First-principles data

Y2TiN3 (Cmmm) was studied in MACE-MPA-0 (machine-learned potential), where its enthalpy of formation equals -1.6 eV per atom.